DFT results

formula & space group & case & method & result \\
\hline
Y2LiSn & P4/mmm & - & r²SCAN & lowest zone-center optical phonon frequency (negative if imaginary) 86.88 cm^-1 \\
PbHfO3 & R-3 & - & r²SCAN & lowest zone-center optical phonon frequency (negative if imaginary) 86.02 cm^-1 \\
NbMo4Pt2Cu & P-4m2 & - & HSE & lowest zone-center optical phonon frequency (negative if imaginary) 81.67 cm^-1 \\
HfRhNiCu & Pmmm & -0.8% biaxial strain in the (001) plane & HSE & lowest zone-center optical phonon frequency (negative if imaginary) 123.2 cm^-1 \\
Cu2SiO3 & Cmc21 & - & rVV10 & lowest zone-center optical phonon frequency (negative if imaginary) 25.49 cm^-1 \\
Rb2ZnCl2Br2 & I4/mmm & - & r²SCAN & lowest zone-center optical phonon frequency (negative if imaginary) 41.49 cm^-1; mean clamped-ion dielectric constant 2.964; orientationally averaged refractive index in the long-wavelength limit 1.722; birefringence Δn (ne − no) -0.005 \\
Be3CdZn2Se6 & P3m1 & - & r²SCAN & lowest zone-center optical phonon frequency (negative if imaginary) 30.05 cm^-1; lattice thermal conductivity at 300 K, averaged over x, y and z 7.835 W/m-K; lattice thermal conductivity perpendicular to the c axis at 300 K 10.07 W/m-K; κl,avg (300 K, no isotope scattering) 8.307 W/m-K \\
ordered HgS0.25Te0.75 & Pmm2 & - & Stillinger-Weber (force field) & lowest zone-center optical phonon frequency (negative if imaginary) 40.18 cm^-1 \\
Ba4AsSe2Cl & P2/m & - & HSE & lowest zone-center optical phonon frequency (negative if imaginary) 51.82 cm^-1 \\
Rb2Cu2HfS4 & C222 & - & HSEsol & lowest zone-center optical phonon frequency (negative if imaginary) 49.29 cm^-1 \\
KBaLaWO6 & F-43m & - & GGA-PBEsol & lowest zone-center optical phonon frequency (negative if imaginary) -118.1 cm^-1 \\
monoclinic BaBiO3 & C2/m & -1% biaxial strain in the (001) plane & r²SCAN & lowest zone-center optical phonon frequency (negative if imaginary) 61.91 cm^-1 \\
CrAu3 & Pm-3m & - & PET-OMat-S (machine-learned potential) & lowest zone-center optical phonon frequency (negative if imaginary) 72.38 cm^-1 \\
ordered Cd0.5Mg0.5S0.5Se0.5 & R3m & +1.5% biaxial strain in the (0001) plane, other dimensions held & r²SCAN & lowest zone-center optical phonon frequency (negative if imaginary) 33.22 cm^-1; mean clamped-ion dielectric constant 4.927; orientationally averaged refractive index in the long-wavelength limit 2.220 \\
Li2BeSiTe4 & I-4 & at 6 GPa & GGA-PBEsol & lowest zone-center optical phonon frequency (negative if imaginary) 35.83 cm^-1 \\
CsBaGaCl6 & P312 & - & r²SCAN & lowest zone-center optical phonon frequency (negative if imaginary) -30.25 cm^-1; mean clamped-ion dielectric constant 2.423; orientationally averaged refractive index in the long-wavelength limit 1.557; birefringence Δn (ne − no) -0.070 \\
ZrGeO4 & Pmn2_1 & - & PET-OMat-S (machine-learned potential) & lowest zone-center optical phonon frequency (negative if imaginary) 106.8 cm^-1; lattice thermal conductivity at 300 K, averaged over x, y and z 7.602 W/m-K; κl,avg (300 K, no isotope scattering) 7.701 W/m-K \\
PtAuIn & Imma & - & GGA-PBEsol & lowest zone-center optical phonon frequency (negative if imaginary) 36.76 cm^-1 \\
ordered Cd0.2Zn0.8Se & I-4m2 & on the lattice of MgZn4Se5 & PET-MAD-S 1.6 (machine-learned potential) & lowest zone-center optical phonon frequency (negative if imaginary) 40.37 cm^-1 \\
Nb8Cr & I4/mmm & - & r²SCAN & lowest zone-center optical phonon frequency (negative if imaginary) 109.0 cm^-1 \\
CsBaN3O6 & R3 & - & r²SCAN+D4 & lowest zone-center optical phonon frequency (negative if imaginary) 39.95 cm^-1; mean clamped-ion dielectric constant 2.379; orientationally averaged refractive index in the long-wavelength limit 1.542; birefringence Δn (ne − no) 0.038 \\
ordered Hg0.25Cd0.75S0.25Te0.75 & R3m & - & GGA-PBEsol & lowest zone-center optical phonon frequency (negative if imaginary) 20.00 cm^-1 \\
Ba2PCl & R-3m & - & LDA & lowest zone-center optical phonon frequency (negative if imaginary) 78.00 cm^-1 \\
In6PAs5 & C222 & - & GGA-PBEsol & lowest zone-center optical phonon frequency (negative if imaginary) 48.79 cm^-1; lattice thermal conductivity at 300 K, averaged over x, y and z 20.04 W/m-K; κl,avg (300 K, no isotope scattering) 20.07 W/m-K \\